Calculated properties

[rev-vdW-DF2] clean Si(001)-2×1, band of the Ge-H stretch of GeH bonded to three Si (one mode per cell) at the reacting site after the step PH3(g) → PH2* + H* (at the two atoms of one dimer (bare Si and bare Ge)), 2.4 nm² cell (remark: not checked against measurements; the product may have lower forms): IR intensity per cell from the dynamic dipole normal to the surface = 19 km/mol
[B2GP-PLYP-D3(BJ)//ωB97X-D3(BJ)] BH + I⁺ + 2e⁻ channel in the electron ionization of gas-phase BHI (remark: not checked against measurements): thermodynamic threshold (T = 0 K) = 13.16 eV
[HSE06 on r²SCAN geometries] amorphous indium-zinc oxide (1:2 In:Zn), In atom (neighbours O at 2.09, 2.09, 2.09, 2.16 and 2.29 Å; nearest metal In at 3.22 Å; 3.16 Å from the defect) at an O vacancy holding one H (charge 0; as H on metal; the missing O was bonded to 1 In and 2 Zn; nearest metals Zn at 1.8 Å, Zn at 2.0 Å, In at 2.1 Å, In at 3.2 Å and Zn at 3.3 Å) (remark: a learned potential made the glass; it may ionize in a larger cell; this form is never the stable one in HSE06): integrated s spin density within the atom's PAW sphere = 0.005 electrons, spin-up minus spin-down p occupancy of the atom's PAW sphere = 0.003 electrons, l = 2 spin population in the atom's PAW augmentation sphere = 0.001 electrons
[hybrid DFT (HSE06)] cubic yttrium(III) oxide (Ia-3, No. 206), diffusion of interstitial fluorine, path: the lowest for long-range travel, charge -1 (remark: a rival form or path lies close; not checked against measurements): pressure derivative of the migration barrier, dE_m/dP = 2.7 Å3, minimum ∂E_m/∂ε_biax over orientations, (001) plane, tensile strain positive = -66 meV/%, dE_m/dε for in-plane biaxial strain, (001) plane (ε > 0 in tension, max. over orientations) = 28 meV/%, (∂E_m/∂ε)_min over orientations, uniaxial stress along [110], tension positive = -66 meV/%, maximum strain derivative of the migration barrier over orientations, uniaxial stress along [110] (tensile strain positive) = 27 meV/%
[RPBE] Ti replacing W at the (211) twin in C11b-structured WSi2, one solute atom per 0.85 nm² (remark: not checked against measurements): Rice-Wang embrittlement energy per solute atom, signed negative for embrittlers and positive for cohesion enhancers, solute at its lowest-energy site on either fracture surface = -0.15 eV
[HSE06 on r²SCAN+rVV10 geometries] freestanding (110)-oriented tetragonal Hf0.5Zr0.5O2 (P42/nmc) thin film with a thickness of 6 cation layers, indexed on a 3.6 × 3.6 × 5.2 Å cell, Hf and Zr in alternate planes, with 1 × (3 O replaced by 2 N) on each face per 26 Å² cell (remark: not checked against measurements; the film left that phase as it relaxed, and what it became depends on the search; the k-mesh can miss a band edge): ionization energy of the surface with the higher vacuum level = 7.54 eV, E_vac − E_VBM at the surface with the lower E_vac = 7.49 eV, electron affinity χ on the side with the higher vacuum level = 3.08 eV, electron affinity (E_vac − E_C), lower-E_vac surface = 3.02 eV, computed band-gap energy (counting any surface states) = 4.5 eV
[hybrid DFT (HSE06)] monoclinic zirconium oxide, nitrogen in an interstitial position (N_{i}), charge +2, spin 1/2, about C1 symmetry, nucleus: O with 3 Zr at 2.04 to 2.15 Å, 2.56 Å from the atom with the most spin: ¹⁷O A-tensor eigenvalue of smallest magnitude = -1.86 MHz, ¹⁷O principal hyperfine coupling constant (middle by magnitude) = -2.06 MHz, largest-magnitude principal value of the ¹⁷O hyperfine tensor = -7.28 MHz, core-polarization contribution to the ¹⁷O isotropic hyperfine coupling constant = 1.14 MHz
[r²SCAN+rVV10] chlorinated monoclinic HfO2(-111) surface with 2.3 terminal and 6.9 bridging Cl atoms per nm², reaction Cl* + MoOCl4 → MoOCl5* (bound by one of its O in the place of that Cl), 1.31 nm² cell (remark: includes the strain of a crowded layer): Bader charge of the reacting Hf atom at the transition state = 2.69 e, Bader charge of the reacting Cl atom at the transition state = -0.63 e, Bader charge of the reacting Mo atom at the transition state = 2.40 e, Bader charge of the reacting O atom at the transition state = -0.82 e
[non-spin-polarized r²SCAN+rVV10//rev-vdW-DF2 in VASP] the reaction CH3N* → CH3* + N* on C49-TiSi2(021) (remark: the same calculation in rev-vdW-DF2 missed its lab check; these minima needn't be the lowest): activation barrier of the forward step, referenced to the local minimum just before the saddle point = 1.427 eV, reverse reaction barrier, E_b,rev, from the minimum reached by downhill relaxation from the TS to the product side = 2.342 eV
[transition-state theory on optB88-vdW//r²SCAN+rVV10] amorphous Si3N4 with 4.3×10¹⁴ cm⁻² NH2 and 4.3×10¹⁴ cm⁻² NH, reaction N-H* + MoO2(acac)2 → N-MoO2(acac)* + Hacac (MoO2(acac)2 = bis(acetylacetonato)dioxomolybdenum) at a full inhibitor layer of acetic acid (bound by AcOH + NH2* → C2H3O2* + NH3; 4.3 per nm²), less one molecule per cell,, 1.16 nm² cell, gas at 10 Pa (remark: not checked against measurements; crowded by its periodic images; its edge-sharing tetrahedra may be unusually reactive; one patch of a glass that a learned potential made; the slab has a lower form; with estimated vibrations): log₁₀ of the net reaction rate per surface site (s⁻¹) at 150 °C, side reactions ignored = -6.5, log₁₀ of the net reaction rate per surface site (s⁻¹) at 250 °C, side reactions ignored = -5.7, log₁₀ of the net reaction rate per surface site (s⁻¹) at 350 °C, side reactions ignored = -5.4
[binary-encounter-Bethe (BEB) theory on Hartree-Fock orbitals with an ωB97M-V threshold] gaseous SOF3, name: trifluorooxosulfur (remark: not checked against measurements): total EI cross section (100 eV) = 6.20 Å², total EI cross section (200 eV) = 5.80 Å², total EI cross section (500 eV) = 3.88 Å², total EI cross section (1000 eV) = 2.48 Å²
[rev-vdW-DF2] atomic W adlayer on tungsten (110), 1.14 nm² cell (remark: a forced packing, past saturation): work function at an adsorbate density of 15.8 nm⁻² = 4.93 eV, mean Bader partial charge summed over each adsorbate, at 15.8 adsorbates per square nanometer = -0.08 e
[hybrid DFT (HSE06)] gallium(III) nitride (GaN), yttrium-on-gallium substitution (Y_{Ga}): nearest-neighbour distance d_NN of Y (neighbour: N), charge 0 = 2.15 Å, off-center displacement of Y (charge state 0) = 0.04 Å
[harmonic transition-state theory on optB88-vdW//rev-vdW-DF2] SiH2I2(ads) → SiHI2(ads) + H(ads) on TiSi(210) (Si termination, b < c < a setting) (remark: the same calculation in rev-vdW-DF2 missed its lab check on barriers; it probably has a faster way to split): log10(k_1/s⁻¹), forward step, T = 200 °C = 10.3, log10(k_1/s⁻¹), forward step, T = 300 °C = 10.8, log10(k_1/s⁻¹), forward step, T = 400 °C = 11.1, log10 of the fraction of gas-phase collisions with the surface that lead to reaction at 300 °C = 0.0
[RPBE] SiH3 adsorption complex on clean Co(0001), coverage 1.19 per nm², intact (remark: the same calculation in r2SCAN+rVV10 missed its lab check): binding energy to the surface (negative if bound) = -2.57 eV
[binary-encounter-Bethe (BEB) theory on Hartree-Fock orbitals with an ωB97M-V threshold] gaseous TiF3(OH), name: trifluoro(hydroxo)titanium (remark: not checked against measurements; Hartree-Fock's electronic state may differ from DFT's): total EI cross section (15 eV) = 0.0870 Å², total EI cross section (20 eV) = 0.725 Å², total EI cross section (30 eV) = 2.93 Å², total EI cross section (50 eV) = 5.34 Å², total EI cross section (70 eV) = 6.44 Å², total EI cross section (100 eV) = 7.03 Å²
[rev-vdW-DF2] C* on Rh(211) with 7.5 pre-adsorbed O* per nm², 1.07 nm² cell (remark: the layer rearranges into a higher form than its reference, and a lower one may exist): q_ads (Bader) = -0.55 e, ΔWF on adsorption = 0.29 eV, maximum harmonic vibrational wavenumber of the adsorbate = 648 cm-1
[transition-state theory on ωB97M-V//r²SCAN+rVV10] amorphous MoO3 with 4.1 OH per nm² (a model of molybdenum's native oxide), reaction O-[C3H9Si]* + HfCl4 → O-HfCl3* + [C3H9Si]Cl at a full inhibitor layer of (dimethylamino)trimethylsilane (bound by SiMe3(NMe2) + H* → SiC3H9* + C2H7N; 2.7 per nm²), less one molecule per cell,, 1.46 nm² cell, gas at 10 Pa (remark: not checked against measurements; one patch of a glass that a learned potential made; with estimated vibrations): log10(k/s⁻¹) from the adsorbed state at 250 °C = -6.1
[harmonic transition-state theory on RPBE//rev-vdW-DF2] the reaction CH2NH* → CH2N* + H* on Pt(111): log10(k_1/s⁻¹), forward step, T = 200 °C = 1.3, log10(k_1/s⁻¹), forward step, T = 300 °C = 3.5, log10(k_1/s⁻¹), forward step, T = 400 °C = 5.0, log10 of the site-normalized backward rate constant in s⁻¹ at unit coverages, 300 °C = 3.9, log10 of the fraction of gas-phase collisions with the surface that lead to reaction at 300 °C = -10.0
[harmonic transition-state theory on rev-vdW-DF2] conversion of the ring species cyclo[C(CCH2)CHCH(O)CHCH]* to cyclo[C(CCH)CHCH(O)CHCH]* with release of H* onto Ru(10-11) (remark: this method missed its lab check on barriers): log10(k_1/s⁻¹), forward step, T = 200 °C = 9.9, log10(k_1/s⁻¹), forward step, T = 300 °C = 10.5, log10(k_1/s⁻¹), forward step, T = 400 °C = 10.9, log10 of the site-normalized backward rate constant in s⁻¹ at unit coverages, 300 °C = 6.2
[DFT (r2SCAN)] zinc(II) selenide (ZnSe), hydrogen-nitrogen pair (H_{i}–N_{Se}), charge 0, C3v symmetry, local vibrational mode: the highest of 4, mainly a stretch of N-H: mode kinetic energy fraction on the defect H = 0.94, mode kinetic energy fraction on the defect N = 0.06, displacement angle θ relative to ⟨111⟩ (defect H) = 0 degrees
[a collision-limit estimate on ωB97M-V//PBE0-D3(BJ) with Lindemann falloff] gas-phase reaction CHCNH2 → CHCNH + H (remark: not checked against measurements): log10 of the upper limit to the rate constant in s⁻¹ at 300 °C in 100 Pa of N2 = -17.4
[DFT (r2SCAN)] interstitial metal atom, Tl, in organosilicate low-k dielectric (SiCOH) with [CH3]/[Si] = 2/3, mean over cells' lowest sites (remark: not checked against measurements; the glass is a bond-switching model): (+1/0) level relative to the valence band maximum = 4.68 eV
[rev-vdW-DF2] SiF4/NiSi(010) (Ni/Si-terminated, axis convention b < a < c): change in zero-point vibrational energy (ZPVE) upon adsorption = 0.02 eV, q_ads (Bader) = -0.06 e, adsorbate-induced work function change, one adsorbate per 1.16 nm² = -0.01 eV, maximum harmonic vibrational wavenumber of the adsorbate = 981 cm-1